When V_Si + H near the interface of an amorphous SiO2 film on amorphous InGaZnO4 (a-SiO2 side of interface 1, d = 1.8 Å) is calculated with HSE (remark: one site in one model; includes a wider rearrangement of the stack; not checked against measurements), the E_b(H) at constant q = +1 (vs. free H atom, E_b > 0 means bound) is 5.37 eV, the E_b(H) at constant q = 0 (vs. free H atom, E_b > 0 means bound) is 4.60 eV, the E_b(H) at constant q = -1 (vs. free H atom, E_b > 0 means bound) is 5.04 eV and the hydrogen binding energy (positive when bound, relative to the free atom) for a midgap Fermi level in amorphous InGaZnO4 is 5.37 eV.